Computed values

Compound, Symmetry, Case, Functional, Remark, Result
In2Al3P5, Cm, "neutral In-on-P antisite (In_{P}) (site 5 of 5), simulation box of 30 atoms", HSE06 hybrid DFT, doubtful, computed largest gap near EF 0.395 eV
HgZn5S4Se2, P1, "Mg substituting for Zn (site 1 of 5), 1 in 10", DFT (PBEsol), -, a-axis lattice constant 3.906 Å; cell length b 6.457 Å; lattice parameter c 10.40 Å; average distance from the dopant site to its 4 nearest neighbors 2.454 Å; change in average atomic volume 1.379 %
LaYPdCu(110) slab, F-43m, 5.0 Å thick film, HSEsol+SOC, -, computed Eg 0.0 eV
SrCa3Zr4N8, C2/m, -, r²SCAN-L, doubtful: it includes the strain energy of another functional's geometry, enthalpy of formation -1.5 eV/atom
Hg4ZnS5(100) slab, I-4m2, 4.1 Å thick film, DFT (PBEsol), -, ionisation energy 5.5 eV
HfN, P63/mmc, -, DFT (PBEsol), -, average DOS within approximately ±0.2 eV of the Fermi level 0.257 states/eV per atom
Ba2Ca7Se3Te6, Cm, -, r²SCAN+D4, doubtful, average electron effective mass 0.38 mₑ
HgZnTe2, P1, "substitutional Al on the Zn site (Al_{Zn}) (site 1 of 3), substitution level 1/6", TM, doubtful: it includes the strain energy of another functional's geometry, substitutional energy 0.8 eV
In5GaP3As3, Pm, "neutral Ga-on-P antisite (Ga_{P}) (site 2 of 3), simulation box of 24 atoms", SOGGA, -, computed energy separation between the highest filled and lowest empty states 0.000 eV
NdY3S6, P2_1/m, -, PBEsol+SOC, -, net spin moment 0.3 μ_B/atom
Sr2SnI6, C2/m, -, r²SCAN+D3(BJ), -, enthalpy of formation -1.7 eV/atom
Ba2PtPdGa6, R-3m, -, optPBE-vdW, -, average DOS within approximately ±0.2 eV of the Fermi level 0.297 states/eV per atom